Computed values

PtCo2W [I-4m2], (100) surface plane, slab thickness = 5.5 Å by r²SCAN+rVV10 -> net spin moment 0.82 μB per atom